First-principles data

perovskite phase of SrHfO$_3$, (111) film at 0% biaxial strain, space group Pnma, pseudocubic axes a ≤ b ≤ c
functional: LDA
remark: the same calculation in r2SCAN+rVV10 missed its lab check; r2SCAN+rVV10 missed a lab check of how strain shifts anatase's soft mode
polar soft-mode frequency ω$_{SM}$ along b: 140 cm⁻¹
frequency of the soft mode polarized along c: 140 cm⁻¹
relative weight of the soft mode in the phonon part of the permittivity (E ∥ b): 0.13
soft-mode share of the c-axis lattice permittivity: 0.13

rutile TiO2 with 2 Dy for Ti and 1 O vacancy in 16 formula units, lowest arrangement found, stress-free, space group P1, the ideal rutile cell's axes a ≤ b
functional: LDA
remark: the same calculation in r2SCAN+rVV10 missed its lab check; the rutile cell is partly reconstructed; the rutile cell can't hold a distortion that may lower it; the cell is polar, so this may be a frozen ferroelectric's response; undoped rutile TiO2 comes out much too soft
polar soft-mode frequency ω$_{SM}$ along b: 45 cm⁻¹
relative weight of the soft mode in the phonon part of the permittivity (E ∥ b): 0.10